Compound, Space group, System, Functional, Remark, Result
trigonal Al3 B2 N6 Y1, P3m1, external pressure of 10 GPa, PBEsol, doubtful, mean electron mass 1.69 m_e
monoclinic Al3 As3 Ga5 N5, Pm, -, PET-OMat-S (machine-learned potential), without LO-TO splitting, top optical phonon 733 cm-1
tetragonal hafnium palladium nickel germanide HfPd2NiGe2, P-4m2, lattice fixed to that of TiPd2NiGe2, rMS-RPBEl, -, density of states within about 0.2 eV of the Fermi level 0.640 states/eV per atom
rhombohedral nickel copper germanide Ni5CuGe2, R-3m, -, HSE06, doubtful: it includes the strain energy of another functional's geometry, energy of formation -0.2 eV/atom